Computed values

* SrNi2As2 (I4/mmm), +1.5% biaxial strain in the (100) plane: HSE12s lowest zone-center optical phonon frequency (negative if imaginary) 30.05 cm⁻¹
* CuGaBr4 (I-4): GGA-PBEsol Voigt–Reuss–Hill shear modulus 6.62 GPa, isotropic Young's modulus in the Voigt–Reuss–Hill (VRH) scheme 15.79 GPa, elastic constant C11 13.59 GPa, elastic constant C12 1.55 GPa, elastic constant C13 8.93 GPa